GGA-PBEsol run on transgranular (lattice) diffusion of La in fcc Rh (remark: the same calculation in r2SCAN missed its lab check) finished: vacancy-mediated migration barrier of substitutional La on Rh sites, as an La–vacancy pair = 2.15 eV